formula	space group	system	functional	remark	result
thortveitite-type Sc₂Ge₂O₇	C2/m	lithium at the germanium position (Li_{Ge}), 12.5% Li	AK13	-	cell spin magnetic moment 3 μB; highest spin moment of any atom 0.649 μB
gahnite (ZnAl₂O₄)	-	phosphorus at the zinc position (P_{Zn}), 1 in 8	DFT (PBEsol)	-	cell spin magnetic moment 1 μB; highest spin moment of any atom 0.299 μB
GeO₂	Ima2	boron at the germanium position (B_{Ge}), 1 in 12	DFT-LDA	-	cell spin magnetic moment 1 μB; highest spin moment of any atom 0.513 μB
InN	F-43m	Ag substituting for In, 1 in 16	DFT (r2SCAN)	-	cell spin magnetic moment 2.074 μB; highest spin moment of any atom 0.369 μB
KCuC₂	P4₂/mmc	neutral potassium vacancy defect (Vac_{K}), 32-atom cell	DFT (PBEsol)	-	cell spin magnetic moment 0.999 μB; highest spin moment of any atom 0.069 μB
Al10Ge2O19	Cmc21	P substituting for O (site 15 of 15), 1 in 38	DFT (PBEsol)	doubtful: two programs disagree under PBEsol	cell spin magnetic moment 0.500 μB
InGa₇Se₆S₂	P3m1	zinc at the indium position (Zn_{In}), 1 in 4	r2SCAN+rVV10	doubtful: the moment doesn't fit the electron count, so bands are partly filled on this k-mesh	cell spin magnetic moment 0.775 μB; highest spin moment of any atom 0.075 μB
MgZn₆S₇	R3m	nitrogen at the sulfur position (N_{S}) (site 7 of 7), 1 in 21	hybrid DFT (HSE06)	doubtful	cell spin magnetic moment 0.000 μB; highest spin moment of any atom 0.100 μB
Ca₆TiO₈	Fm3̄m	neutral calcium vacancy defect (Vac_{Ca}), 30-atom cell	DFT (r2SCAN)	-	cell spin magnetic moment 1.997 μB; highest spin moment of any atom 0.341 μB
Na₂Li₂IrO₄	C2/m	neutral oxygen vacancy defect (Vac_{O}) (4-fold site), 27-atom cell	DFT (PBEsol)	-	cell spin magnetic moment 3 μB; highest spin moment of any atom 0.553 μB
WMo2VSe8	P3m1	Bi substituting for Mo (site 2 of 2), 1 in 6	hybrid DFT (HSE06)	-	cell spin magnetic moment 3.394 μB; highest spin moment of any atom 1.300 μB
TiV₂MoO₆	R3	scandium at the titanium position (Sc_{Ti}), 1 in 4	N12	doubtful: the moment doesn't fit the electron count, so bands are partly filled on this k-mesh	cell spin magnetic moment 7.539 μB; highest spin moment of any atom 1.530 μB
KMnF₄	P2₁/c	neutral potassium interstitial (Kᵢ), 24-atom cell	DFT (r2SCAN)	-	cell spin magnetic moment 17 μB; highest spin moment of any atom 3.893 μB
HfSnO₄	Pmn2₁	nitrogen at the oxygen position (N_{O}) (next to 2 Hf and 1 Sn), 6.25% N	DFT (r2SCAN)	-	cell spin magnetic moment 0.998 μB; highest spin moment of any atom 0.584 μB
GdSeO₃Cl	Pnma	phosphorus at the oxygen position (P_{O}) (2-fold site), 1 in 12	DFT (r2SCAN)	-	cell spin magnetic moment 29 μB; highest spin moment of any atom 6.927 μB
zinc-blende CdTe	-	niobium at the cadmium position (Nb_{Cd}), 12.5% Nb	M06-SX	-	cell spin magnetic moment 3 μB; highest spin moment of any atom 1.996 μB